Simulation summary

Crystal  Space group  System  Functional  Remark  Result
4H-SiC(11-20) + 7.5 HCl/nm² (adsorbed on the bare surface)  -  reaction HCl(g) → HCl(surface, split or whole), surface area of 1.07 nm² per cell  RPBE//r²SCAN+rVV10  r2SCAN+rVV10 missed its lab check on metals  mean reaction energy (from zero up to this coverage) -2.67 eV; mean reaction energy (from 3.7 per nm² up to this coverage) -2.46 eV
a-GaZnO (Ga:Zn = 2:1)  -  O atom (bonded to 3 Ga; 2.63 Å from the defect) at an O vacancy (charge +2; the missing O was bonded to 2 Ga and 1 Zn; nearest metals Ga at 2.0 Å, Ga at 2.4 Å, Zn at 2.9 Å, Ga at 3.0 Å and Zn at 3.7 Å)  DFT (r2SCAN)  not checked against measurements; a learned potential made the glass; includes a lasting rearrangement of the glass; without the cell's charged background, about 0.2 eV higher per unit of positive charge; with the core hole its sign may differ  initial-state O 1s binding-energy shift (relative to its element's mean in the defect-free film) 0.28 eV; initial-state O 1s binding-energy shift (relative to the same atom without the defect) 0.29 eV
TiN(001)/monoclinic HfO2(010)/TiN(001) capacitor  -  O atom (bonded to 1 Al at 1.77 Å, 1 Hf at 1.99 Å and 1 Ti at 2.04 Å; bonded to the added Al; 2.0 Å into the monoclinic HfO2(010) from the electrode's outer plane) at Al on Hf's site (3.3 Å into the monoclinic HfO2(010) from the electrode's outer plane) in a stack  r²SCAN ΔSCF  atoms' shifts narrowly missed their lab check; one small model of the interface; the stack has a lower, rebuilt form; the oxide's binding energies are probably too high  core-level O 1s binding energy (from the Fermi level, calibrated to one measured line) 530.75 eV
TiN  Fm-3m  cleavage through a sheet of Fe on Ti sites in the (100) plane, 2.79 Fe per nm² or 1 per 4 primitive cells of the plane, neutral cell, cut between atomic planes 2.12 Å apart, with Ti and N outermost on both sides, with Fe on the relaxed surface after cleaving  DFT (r2SCAN)  -  Bader charge of Fe 1.22 e; shortest Fe-N distance 2.053 Å; height of Fe above the outermost host atom -0.14 Å; magnetic moment of Fe 3.38 μB
wurtzite GaN  P63mc, hexagonal  vacancy–beryllium defect pair (Va_Ga–Be_Ga), N↑ − N↓ equivalent to 2 μB at q = +2 and 1 μB at q = +1  hybrid DFT (HSE06)  the same atoms are lower as another defect; such barriers missed their lab check, and real ones can be far lower  Marcus capture barrier (electron capture at charge +2) 1.36 eV; classical capture barrier from the configuration-coordinate curves (hole capture at charge +1) 0.00 eV; Marcus capture barrier (hole capture at charge +1) 0.01 eV
the Σ7 (41-50)[0001] symmetric tilt grain boundary in hcp Zr  -  -  PBEsol + Landauer transport  the same calculation in r2SCAN missed its lab check; may include another fault beside the boundary; a lower structure may exist; may depend on the cell's size; the boundary changed form in its last relaxation  specific resistance 2.48 fΩ m²; mean electron reflection probability 56.0 %; Landauer conductance per area 0.2253 ×10¹⁵ S/m²
rhodium solute at the Σ3[1-10](111) symmetrical tilt grain boundary in body-centered cubic molybdenum  -  areal solute density 1/0.69 nm⁻²  RPBE  only its sign in r2SCAN was checked against measurements  Rice-Wang change in the work of separation per solute atom (negative if embrittling) (solute at its most stable site on either fracture surface) 0.01 eV
hydrogen interstitial (H_i) in amorphous In-Sn oxide with In:Sn = 9:1  -  charge: -1, H–In bonds: 1.83 Å and 2.06 Å, nearest O to H: 2.63 Å  DFT (r2SCAN)  a learned potential made the glass; this method's wavenumbers just missed their lab check  highest harmonic wavenumber of H 1363 cm-1; Bader charge of H -0.41 e